First-principles data

WC run on OsCoBa2O6 (space group P4/mmm), P4/mmm atomic arrangement with 67% mixed pairs (remark: doubtful: it includes the strain energy of another functional's geometry) finished: configurational energy (Fm-3m ordering taken as zero) = 30.74 meV per atom
OFR2 run on ScCu2Zn (space group P4/mmm), P4/mmm order with 33% unlike pairs (remark: doubtful: it includes the strain energy of another functional's geometry) finished: configurational energy (Fm-3m ordering taken as zero) = 82.27 meV per atom
PET-OMat-S (machine-learned potential) run on MnFe2Si (space group P4/mmm) finished: configurational energy (Fm-3m ordering taken as zero) = 110.4 meV per atom
EAM (force field) run on NiPtFe6 (space group P4/mmm), P4/mmm atomic arrangement with 67% mixed pairs (remark: doubtful: it relaxed to a cell whose proportions differ from the given one's by over 8%) finished: configurational energy (Fm-3m ordering taken as zero) = -74.24 meV per atom
DFT-HSE06 run on BiScBa2O6 (space group P4/mmm), P4/mmm atomic arrangement with 33% mixed pairs (remark: doubtful: it includes the strain energy of another functional's geometry) finished: configurational energy (Fm-3m ordering taken as zero) = 58.86 meV per atom
TPSS run on BiPd2Y (space group Pm-3m) (remark: doubtful: it includes the strain energy of another functional's geometry) finished: configurational energy (Fm-3m ordering taken as zero) = 103.3 meV per atom